Simulation summary

Within DFT (r2SCAN), As_Te in CaCuLaSe₂Te [No. 63] (1 in 6) is found to have a substitution energy of 1.4 eV.
Within DFT (r2SCAN), In_Ca in CaF₅Mn [No. 15] (1 in 4) (remark: not the ground state) is found to have a theoretical largest Eg near the Fermi energy of 1.493 eV and a theoretical energy separation between the highest filled and lowest empty states of 0.000 eV.
Within DFT (r2SCAN), MnSiSr [No. 129] is found to have an electronic density of states near the Fermi level (within about 0.2 eV) of 0.521 states/eV per atom, a spin polarization P close to the Fermi level of -28.73 % and a largest atomic spin magnetic moment of 2.540 μ_B.
Within GAM, Cl_N in C₅N₃Zr₈ [No. 166] (1 in 6) (remark: doubtful: it includes the strain energy of another functional's geometry) is found to have a substitution energy of 2.5 eV.